Calculated properties

According to r2SCAN meta-GGA, Ga8Ge2O15 (C2/m) (wavelength: 633, thickness: 10) has a polarization contrast in reflectance at 633 nm of 15 points, an average 400–700 nm optical absorption per particle volume for a small spherical nanoparticle in water of 7.8 μm² per μm³, an average 700–1350 nm optical absorption per particle volume for a small spherical nanoparticle in water of 21.0 μm² per μm³ and a mean imaginary relative permittivity ε″ due to interband transitions in the 800–2500 nm range of 1.9.